DFT results

1. hafnium zirconate (space group P21), H_i defect, alloy with ordered site occupancies: DD-RSH-CAM (remark: this charge state isn't settled) distance between H and its nearest neighbor Zr in the -3 charge state 1.94 angstrom